Calculated properties

We ran binary-encounter-Bethe (BEB) theory on G0W0 levels//ωB97X-D3(BJ) on gaseous ZrOBr (name: bromooxozirconium) (remark: not checked against measurements) and found that its total EI cross section (8 eV) is 0.145 Å², its total EI cross section (10 eV) is 0.500 Å², its total EI cross section (12 eV) is 1.33 Å², its total EI cross section (15 eV) is 3.42 Å², its total EI cross section (20 eV) is 6.08 Å² and its total EI cross section (30 eV) is 9.09 Å².
When gaseous MnH (name: manganese monohydride) is calculated with binary-encounter-Bethe (BEB) theory on G0W0 levels//ωB97X-D3(BJ) (remark: not checked against measurements; a ground state's spin is unsure), the total EI cross section (8 eV) is 0.200 Å², the total EI cross section (10 eV) is 0.630 Å², the total EI cross section (12 eV) is 1.22 Å², the total EI cross section (15 eV) is 2.05 Å², the total EI cross section (20 eV) is 3.14 Å² and the total EI cross section (30 eV) is 4.27 Å².
When gaseous Sc(OMe) (name: methoxoscandium) is calculated with binary-encounter-Bethe (BEB) theory on G0W0 levels//ωB97X-D3(BJ) (remark: not checked against measurements), the total EI cross section (8 eV) is 1.08 Å², the total EI cross section (10 eV) is 2.06 Å², the total EI cross section (12 eV) is 2.97 Å², the total EI cross section (15 eV) is 4.22 Å², the total EI cross section (20 eV) is 6.15 Å² and the total EI cross section (30 eV) is 8.46 Å².
We ran binary-encounter-Bethe (BEB) theory on G0W0 levels//ωB97X-D3(BJ) on gaseous TiCl (name: titanium monochloride) (remark: not checked against measurements) and found that its total EI cross section (8 eV) is 0.168 Å², its total EI cross section (10 eV) is 0.724 Å², its total EI cross section (12 eV) is 1.48 Å², its total EI cross section (15 eV) is 3.08 Å², its total EI cross section (20 eV) is 5.06 Å² and its total EI cross section (30 eV) is 7.25 Å².
When gaseous Nb(NH2) (name: amidoniobium) is calculated with binary-encounter-Bethe (BEB) theory on G0W0 levels//ωB97X-D3(BJ) (remark: not checked against measurements), the total EI cross section (8 eV) is 0.859 Å², the total EI cross section (10 eV) is 2.21 Å², the total EI cross section (12 eV) is 3.54 Å², the total EI cross section (15 eV) is 5.22 Å², the total EI cross section (20 eV) is 7.32 Å² and the total EI cross section (30 eV) is 9.53 Å².
We ran binary-encounter-Bethe (BEB) theory on G0W0 levels//ωB97X-D3(BJ) on gaseous Ru(EtCp)2 (name: bis(ethylcyclopentadienyl)ruthenium) (remark: not checked against measurements) and found that its total EI cross section (8 eV) is 0.413 Å², its total EI cross section (10 eV) is 2.27 Å², its total EI cross section (12 eV) is 4.54 Å², its total EI cross section (15 eV) is 9.68 Å², its total EI cross section (20 eV) is 19.1 Å² and its total EI cross section (30 eV) is 32.3 Å².
When gaseous GaH2(AsH3) (name: (arsine)dihydridogallium) is calculated with binary-encounter-Bethe (BEB) theory on G0W0 levels//ωB97X-D3(BJ) (remark: not checked against measurements), the total EI cross section (8 eV) is 0.281 Å², the total EI cross section (10 eV) is 0.734 Å², the total EI cross section (12 eV) is 1.45 Å², the total EI cross section (15 eV) is 2.80 Å², the total EI cross section (20 eV) is 5.26 Å² and the total EI cross section (30 eV) is 8.16 Å².
We ran binary-encounter-Bethe (BEB) theory on Hartree-Fock orbitals with an ωB97M-V threshold on gaseous Ga(OH)(Me-amd)2 (name: bis(N,N'-dimethylacetamidinato)(hydroxo)gallium) (remark: not checked against measurements) and found that its total EI cross section (8 eV) is 0.219 Å², its total EI cross section (10 eV) is 1.08 Å², its total EI cross section (12 eV) is 2.05 Å², its total EI cross section (15 eV) is 4.46 Å², its total EI cross section (20 eV) is 10.9 Å² and its total EI cross section (30 eV) is 21.0 Å².
When gaseous FeH (name: iron monohydride) is calculated with binary-encounter-Bethe (BEB) theory on G0W0 levels//ωB97X-D3(BJ) (remark: not checked against measurements), the total EI cross section (8 eV) is 0.100 Å², the total EI cross section (10 eV) is 0.382 Å², the total EI cross section (12 eV) is 0.840 Å², the total EI cross section (15 eV) is 1.61 Å², the total EI cross section (20 eV) is 2.61 Å² and the total EI cross section (30 eV) is 3.81 Å².
When gaseous YEt2(OH) (name: diethyl(hydroxo)yttrium) is calculated with binary-encounter-Bethe (BEB) theory on Hartree-Fock orbitals with an ωB97M-V threshold (remark: not checked against measurements), the total EI cross section (8 eV) is 0.0326 Å², the total EI cross section (10 eV) is 0.733 Å², the total EI cross section (12 eV) is 1.56 Å², the total EI cross section (15 eV) is 3.33 Å², the total EI cross section (20 eV) is 7.14 Å² and the total EI cross section (30 eV) is 12.5 Å².